Q: What does rev-vdW-DF2//r2SCAN+rVV10 give for the reaction Al(Me2amd)3* → Al vacancy + Al(Me2amd)3(g) (Me2amd = N,N'-dimethylacetamidinate) at a top Al atom (originally bonded to 5 F) on α-AlF3, (11-20) surface (1.39 nm² cell) (remark: not checked against measurements; a state may be metastable)?
A: The desorption energy (E_des) of the etch product is 3.85 eV.